First-principles data

Within PBEsol, monoclinic YKSiSe4 (space group No. 4) is found to have an atomic volume of 27.3 Å^3/atom.
LaMnSbO6 (space group P312) was studied in TASK, where its m_e* equals 1.58 mₑ.
The (110) surface of V3Al (space group P4/mmm) (8.6 Å film) was studied in PBEsol, where its E_vac − E_F equals 4.81 eV.
Within DD-r²SCANH, tetragonal CuBaPS4 (space group No. 82) is found to have a calculated width of the largest electronic gap close to E_F of 3.721 eV and a calculated electronic gap between occupied and empty levels of 3.721 eV.
The neutral point defect V_{In} (site 5 of 6) in trigonal ordered InP0.5Sb0.5 (space group No. 156) (calculated in a cell of 36 atoms) was studied in r²SCAN+D3(BJ) (remark: doubtful), where its total magnetic moment per cell equals 0.124 Bohr magnetons and its maximum local spin moment equals 0.014 Bohr magnetons.
rhombohedral AgK2Rb3Sb2 (space group No. 166) was studied in PBEsol, where its Hill shear modulus equals 7.31 GPa, its modulus of elasticity (Hill average) equals 19.02 GPa, its C11 equals 30.73 GPa, its C12 equals 11.73 GPa and its C13 equals 4.58 GPa.
Pb substituting for Na in KNaTa2O6 (space group Fm-3m) (1 in 4) was studied in HSE06, where its calculated width of the largest electronic gap close to E_F equals 3.668 eV and its calculated electronic gap between occupied and empty levels equals 0.000 eV.
orthorhombic BiNi4Hf4Sb3 (space group No. 42) was studied in r2SCAN (remark: doubtful: it includes the strain energy of another functional's geometry), where its excess enthalpy over a mechanical mixture of Pmma HfNiBi and Pmma HfNiSb equals -3.269 meV atom⁻¹.
Within WC, trigonal Ba6As4BiSb (space group No. 157) (remark: doubtful: the gap is so narrow that the bands may be crossed or inverted) is found to have a calculated VBM–CBM gap of 0.06 eV.
Within r2SCAN, skutterudite IrP3 (space group No. 204) is found to have a cell length a of 8.043 angstrom. As measured, IrP3 (Im-3) has a = 8.015 Å (skutterudite, 298 K).
Within r2SCAN, the point defect Ca_{Na} in orthorhombic Na2CsH3 (space group No. 71) (1 of 18 replaced) is found to have a total magnetic moment per cell of 1 Bohr magnetons and a maximum local spin moment of 0.079 Bohr magnetons.
The neutral point defect V_{Hf} (11-fold site) in trigonal Sn2NbHf6 (space group No. 157) (27-atom supercell, referenced to the pure elements) was studied in r2SCAN, where its defect formation energy equals 3.08 eV.
MoReS4 (space group Pc) was studied in r²SCAN+D3(BJ), where its E_f equals -0.73 eV atom⁻¹.
K9Ba9Sb8Te (space group R3m) (close pair) was studied in HSE06 (remark: doubtful: it includes the strain energy of another functional's geometry), where its defect pairing energy (negative when pairing is favourable) equals 0.050 eV.
cubic ordered NaCdAs0.25P0.75 (space group No. 215) was studied in PET-MAD-S 1.6 (machine-learned potential), where its atomic volume equals 21.9 Å^3/atom.
Within LDA, tetragonal In6YLa (space group No. 123) is found to have a density of states within about 0.4 eV of the Fermi energy of 0.478 states/eV per atom.